DFT results

Task: estimate the MS-PBEl result for AuNiO₂ (C2/c) (at the lattice parameters of AgNiO₂).
Answer: total magnetic moment per atom 0.3 μB per atom